{"compound": "CuAu3Ga3AlTe8", "space_group": "P2", "method": "r2SCAN+rVV10", "modulus of rigidity [GPa]": 16, "tensile modulus [GPa]": 40}
{"compound": "Li2CrO3", "space_group": "C2/m", "method": "DFT (r2SCAN)", "modulus of rigidity [GPa]": 94, "tensile modulus [GPa]": 228}